Calculated properties

Ca2PdIn8 (P4/mmm, no. 123) by PET-MAD-S 1.6 (machine-learned potential) => shear modulus (Hill average) 24.79 GPa, Young's modulus (Hill average) 63.23 GPa, elastic constant C11 82.26 GPa, elastic constant C12 23.79 GPa, elastic constant C13 33.66 GPa, elastic constant C33 75.81 GPa
Cs2LiFeCl6, (110) thin film, about 14 Å thick, with F for the outermost Cl by DFT (LDA) => electron affinity 5.56 eV
Ti2Co7 (Fmmm, no. 69), (001) facet, 5.8 Å film by EAM (force field) => surface energy 1.68 J/m²
Pd4CuAl3 (P4/mmm, no. 123), neutral palladium-site vacancy (8-fold site), 32-atom cell, from the pure elements by OFR2 (remark: doubtful: it includes the strain energy of another functional's geometry) => defect formation energy 1.74 eV